At the GGA-PBEsol level, RhAg8 (I4/mmm) shows a Debye characteristic temperature from elastic data of 245.7 K.
According to HSE06, the (0001) surface of TaCo3 (P63/mmc) (8.2 Å thick layer) has a workfunction of 4.7 eV.
According to PET-OMat-S (machine-learned potential), the (1 0 0) surface of ZrSe2 (Pca21) (10.0 Å thick layer) has a specific surface energy of 0.6 J m⁻².
At the HSE06 level, the (0 1 0) surface of imiterite Ag2HgS2 (15.7 Å thick layer) shows a specific surface energy of 0.4 J m⁻².